At the transition-state theory on rev-vdW-DF2//r2SCAN+rVV10 level, the reaction [C4H9S]* + HfCp(OMe)3 → OMe* + [C4H9S]Hf(C5H5)(OMe)2 (HfCp(OMe)3 = (cyclopentadienyl)trimethoxohafnium) at a full inhibitor layer of butanethiol (bound by BuSH + OH* → C4H9S* + H2O; 3.3 per nm²) on amorphous HfO2 with 6.7 OH per nm² (1.19 nm² cell, gas at 10 Pa) (remark: not checked against measurements; from a constrained structure, not a true saddle; in the adsorbed product the ligand only bridges to the surface; one patch of a glass that a learned potential made; with estimated vibrations) shows a log10 of the net rate per site in s⁻¹ at 150 °C, ignoring competing reactions of -6.1, a log10 of the net rate per site in s⁻¹ at 250 °C, ignoring competing reactions of -6.3 and a log10 of the net rate per site in s⁻¹ at 350 °C, ignoring competing reactions of -6.5.